DFT results

| Crystal | System | Functional | Remark | Result |
|---|---|---|---|---|
| (CH3)2NNH2 on the (111) surface of nickel | - | rev-vdW-DF2 | this method missed its lab check on binding energies | harmonic free energy of adsorption at 10 Pa (200 °C) -0.05 eV; harmonic free energy of adsorption at 10 Pa (300 °C) 0.23 eV; harmonic free energy of adsorption at 10 Pa (400 °C) 0.49 eV |
| otherwise hydrogen-covered 4H-SiC(000-1) | reaction SiCl3CH3(g) → SiCl2CH3* + Cl* (dissociative adsorption) at two neighbouring top atoms (bare C and bare C), slab model with a 0.98 nm² lateral cell | transition-state theory on HSE06-D3(BJ)//r2SCAN+rVV10 | r2SCAN+rVV10 missed its lab check on barriers; a spin crossing wasn't calculated | log10 of the rate of crossing the barrier in s⁻¹ (from the gas at 1 Torr, per free site, 1100 °C) -0.6; log10 of the rate of crossing the barrier in s⁻¹ (from the gas at 1 Torr, per free site, 1350 °C) -0.2; log10 of the rate of crossing the barrier in s⁻¹ (from the gas at 1 Torr, per free site, 1600 °C) 0.1; log10 of the rate constant of crossing the barrier in s⁻¹ (from the adsorbed state, 1100 °C) 8.1; log10 of the rate constant of crossing the barrier in s⁻¹ (from the adsorbed state, 1350 °C) 8.7; log10 of the rate constant of crossing the barrier in s⁻¹ (from the adsorbed state, 1600 °C) 9.1 |